{"formula": "low-cristobalite SiO2 (101) facet carrying trimethylsilyloxy groups at 2.4/nm² and OH at 2.4/nm²", "case": "F atom (bonded to C of the surface) of reacted ClF3 (split into CH3Cl (with CH3 from the slab, with no bond to the surface), CH3F (with CH3 from the slab, with no bond to the surface) and 2 × F (on Si)), 0.61 nm⁻² coverage", "xc": "PBEsol ΔSCF on r2SCAN+rVV10 geometries", "remark": "not checked against measurements; one of several forms of this termination; other products may be lower", "core-level F 1s binding-energy shift (relative to F bonded to Cl in gaseous ClF3, the mean over its unlike such atoms) [eV]": -1.53}
{"formula": "Al(111)/wz-Al0.67Sc0.33N(0001)/Al(111) heterostructure under short-circuit conditions", "case": "8 cation planes thick, ordered alloy with zigzag chains of the rarer cation, fcc Al strained to fit the film, abrupt single-domain model, with 1/3 N removed and 1/3 O added for each outermost cation at its top interface, polarized toward the top interface, at the interface that the polarization points away from", "xc": "r2SCAN+rVV10", "remark": "not checked against measurements; an electrode reconstructed", "areal density of contacts from the film's N to the electrode's Al [per nm²]": 10.9, "shortest length of contacts from the film's N to the electrode's Al [Å]": 1.93, "mean length of contacts from the film's N to the electrode's Al [Å]": 1.95, "areal density of contacts from the film's Sc to the electrode's Al [per nm²]": 14.5, "shortest length of contacts from the film's Sc to the electrode's Al [Å]": 2.94, "mean length of contacts from the film's Sc to the electrode's Al [Å]": 3.23}
{"formula": "O vacancy with added 2 H near the interface of Al2O3 on Si(001)", "case": "0.2 Å into the amorphous Al2O3 from interface 1, the upper (001) face of Si against Al2O3", "xc": "HISS", "remark": "one site in one model; not checked against measurements", "binding energy (positive if bound) relative to 2 free H atoms (charge 0 before and after) [eV]": 4.99, "binding energy (positive if bound) relative to 2 free H atoms (Fermi level at mid-gap of Si) [eV]": 4.99, "binding energy (positive if bound) relative to 2 free H atoms (Fermi level at the CBM of Si) [eV]": 4.99}
{"formula": "gas-phase reaction TaCl5 + HF → TaFCl4 + HCl", "xc": "ωB97M-V//PBE0-D3(BJ)", "remark": "not checked against measurements; the reactants first form a complex; the barrier from the reactants' complex may be much higher", "activation enthalpy at 298 K (one step, from separated reactants) [kJ/mol]": -6.0, "Gibbs energy of activation at 298 K and 1 bar (one step, from separated reactants) [kJ/mol]": 35, "Gibbs energy of activation at 500 K and 1 bar (one step, from separated reactants) [kJ/mol]": 63, "Gibbs energy of activation at 700 K and 1 bar (one step, from separated reactants) [kJ/mol]": 91}
{"formula": "amorphous InGaZnO4", "case": "O atom (bonded to 2 In and 2 Zn at 1.99 to 2.14 Å), non-defective cell, melt-quench realization 7", "xc": "r²SCAN", "remark": "such values missed their lab check; a learned potential made the glass", "quadrupole coupling C_Q of ¹⁷O [MHz]": -2.73, "field-gradient asymmetry η": 0.30}
{"formula": "clean (0001) facet of Ru", "case": "HfI4 adsorbed on a full inhibitor layer of butanal (bound by butanal → C4H7O* + ½ H2; 3.8 per nm²), 1.57 nm² surface unit cell", "xc": "transition-state theory on r2SCAN+rVV10", "remark": "not checked against measurements; it binds more strongly between the inhibitors; with estimated vibrations", "Arrhenius activation energy of molecular desorption (250 °C) [eV]": 0.51, "log10 of the prefactor of molecular desorption in s⁻¹ (250 °C)": 17.8, "log10 of the rate constant of molecular desorption in s⁻¹ (150 °C)": 11.6, "log10 of the rate constant of molecular desorption in s⁻¹ (250 °C)": 12.8}
{"formula": "atomic O adsorbed on bare α-Al2O3(0001)", "case": "coverage 0.73 per nm²", "xc": "ωB97M-V//r2SCAN+rVV10", "remark": "not checked against measurements", "adsorption energy (negative if bound) [eV]": -1.90, "adsorption energy (against half a free O2 molecule) [eV]": 0.78}
{"formula": "a-Si3N4 with 4.3 NH2/nm² and 4.3 NH/nm²", "case": "O atom (bonded to Ru) of intact adsorbed RuO4, 0.86 nm⁻² coverage", "xc": "r2SCAN on r2SCAN+rVV10 geometries", "remark": "one small patch, and a learned potential made the glass; the surface is metastable, as it has a lower form; a bond of the surface opens", "Bader charge of O (ground state) [e]": -0.57, "local spin moment of O (ground state) [μB]": -0.37}
{"formula": "fcc Ir(111) / melt-quenched TaN (≈ 15 Å) / fcc Ir(111) trilayer", "case": "lowest-energy pick from 3 small samples, bottom up, close-packed rows parallel, leads twinned with respect to each other", "xc": "r²SCAN", "remark": "this method missed its lab check; a learned potential made the glass", "rigid work of separation (at the weakest rigid cut) [J/m²]": 3.83, "relaxed work of separation (at the weakest rigid cut) [J/m²]": 3.62, "rigid work of separation (between the lower Ir and the TaN) [J/m²]": 6.81, "rigid work of separation (between the TaN and the upper Ir) [J/m²]": 6.55}
{"formula": "Al substituting for one Si atom at a depth of 0.5 Å in Si/Ti-terminated C54-TiSi2(131)", "case": "axis convention a < b < c", "xc": "rev-vdW-DF2", "remark": "this method missed its lab check on pure metals", "substitution energy (Al taken from solid Al, Si returned to solid Si) [eV]": 0.08, "segregation energy (from the like site 4.6 Å deep, negative if this site is favored) [eV]": -0.32}
{"formula": "Cu", "sg": "Fm-3m", "case": "solute Mo on the (111) surface, unreconstructed, with the A step (close-packed, with a square microfacet), on the vicinal (557) surface with terraces 12.4 Å wide, one Mo per 7.6 Å of step, with Mo in place of a step-edge Cu atom", "xc": "RPBE on rescaled PBEsol geometries", "remark": "relaxed with another moment than this method's", "magnetic moment of Mo [μB]": 2.7}
{"formula": "OH⁻ formation from IrCl3(OH) by gas-phase DEA with loss of neutral IrCl3", "xc": "B2GP-PLYP-D3(BJ)//ωB97X-D3(BJ)", "remark": "not checked against measurements", "thermochemical threshold energy at 0 K [eV]": 0.79}
{"formula": "gas-phase ion-pair formation e⁻ + GaMe2(NEtMe) → GaMe2⁻ + NEtMe⁺ (rearranged) + e⁻", "xc": "r2SCAN-D4//ωB97X-D3(BJ)", "remark": "not checked against measurements", "thermochemical threshold energy at 0 K [eV]": 7.63}
{"formula": "rutile SnO2", "case": "substitutional copper impurity at the tin site, minimum-energy configuration at every charge state", "xc": "HSEsol", "remark": "the spin is unsure; not checked against measurements", "relaxation volume (charge 0) [Å³]": -4.4}
{"formula": "I⁻ + CoI⁺ ion-pair channel of gas-phase CoI2 under electron impact", "xc": "B2GP-PLYP-D3(BJ)//ωB97X-D3(BJ)", "remark": "not checked against measurements", "thermochemical threshold energy at 0 K [eV]": 8.31}
{"formula": "Ni3 cluster adsorbed on graphene", "case": "without surface reaction", "xc": "r2SCAN+rVV10", "remark": "this method missed its lab check", "energy of the heaped or upright form less the flat-lying form [eV]": -0.52}
{"formula": "gas-phase dissociative ionization e⁻ + Te(OH)(OiPr) → Te(OiPr)⁺ + OH + 2 e⁻", "xc": "CCSD(T)//ωB97X-D3(BJ)", "remark": "not checked against measurements", "thermochemical threshold energy at 0 K [eV]": 10.96}
{"formula": "CuAl2", "sg": "I4/mcm", "case": "interstitial H paired with Ti substituting for Al, θ phase structure, 96-site supercell, 1.87 Å apart, sharing 2 host neighbours, H beside 2 Al", "xc": "r²SCAN", "remark": "not checked against measurements; the interaction reaches far, so further shells and periodic images may matter", "binding energy (positive if they attract) [eV]": 0.172}
{"formula": "Pca2_1 Hf0.5Zr0.5O2 (001) slab in vacuum (6 cation layers)", "case": "alternating hafnium and zirconium planes, polar c axis, 1 NH3 taken up for every 26 Å² of each face, faces designated by the polarization as cut", "xc": "r2SCAN+rVV10", "remark": "not checked against measurements; the film left that phase as it relaxed, and what it became depends on the search", "mean bond length of NH3 bound to 1 cation (at the polarization's negative face) [Å]": 2.35, "mean Bader charge of NH3 bound to 1 cation (at the polarization's negative face) [e]": 0.07, "mean bond length of O bound to 2 cations (at the polarization's negative face) [Å]": 1.98, "mean Bader charge of O bound to 2 cations (at the polarization's negative face) [e]": -1.25, "mean bond length of O bound to 4 cations (at the polarization's negative face) [Å]": 2.21, "mean Bader charge of O bound to 4 cations (at the polarization's negative face) [e]": -1.37}
{"formula": "NiSi(010) (bare, space group Pnma, shortest axis b)", "case": "reaction BuSH → SBu* + H* (by S-H scission; BuSH = butanethiol), 1.13 nm² surface unit cell", "xc": "rev-vdW-DF2//r2SCAN+rVV10", "remark": "r2SCAN+rVV10 missed its lab check on barriers; the slab has a lower form", "activation barrier (from the adsorbed state) [eV]": 0.04, "transition-state energy (relative to the separated reactants) [eV]": -1.13}
{"formula": "one Mg atom on free-standing pristine monolayer 1H-WSe2", "xc": "HSE06+rVV10 on r2SCAN+rVV10 geometries", "remark": "the same calculation in r2SCAN+rVV10 missed its lab check", "binding energy (at its deepest site, against the free atom, positive if bound) [eV]": 0.30, "energy relative to the free atom (at the transition state for passing through) [eV]": 3.44}
{"formula": "clean (110) facet of W", "case": "reaction Hf(OtBu)4 → Hf(OtBu)3* + OtBu* (Hf(OtBu)4 = tetrakis(tert-butoxo)hafnium) at a full inhibitor layer of butanal (bound by butanal → C4H7O* + ½ H2; 4.0 per nm²), 1.48 nm² surface unit cell", "xc": "optB88-vdW//r2SCAN+rVV10", "remark": "not checked against measurements; from a constrained structure, not a true saddle", "transition-state energy (relative to the separated reactants) [eV]": 4.35, "activation barrier (from the adsorbed state) [eV]": 5.39, "shift of the transition-state energy by the inhibitor (inhibited less uninhibited surface, each at its best site) [eV]": 6.77}
{"formula": "7-cation-layer free-standing (100) slab of NaCl-type MgO (Fm-3m)", "case": "3×3 cell, bare, doped with 1 Ca for Mg per 79 Å² cell, dopants in the middle layers", "xc": "r2SCAN on r2SCAN+rVV10 geometries", "remark": "not checked against measurements", "solution energy (taking up rock-salt CaO and giving off rock-salt MgO) [eV per Ca]": 1.159, "magnitude of the change on doping in the vacuum-level step [eV]": 0.00}
{"formula": "bare RuAl(110)", "case": "surface Ru atom (bonded to H, 6 Al and 4 Ru, and to C and In of the adsorbate; 0.2 Å above the adsorbate-free surface's top heavy atom; one of 2 alike) beside intact adsorbed InMe3, coverage 1.00 per nm²", "xc": "RPBE ΔSCF on r2SCAN+rVV10 geometries", "remark": "its lab check passed, but had no case like this; its calibration, in a metal, may not carry over; at best metastable, as a reacted form is lower", "core-level Ru 3d5/2 binding energy (from the Fermi level, calibrated to one measured line) [eV]": 278.94}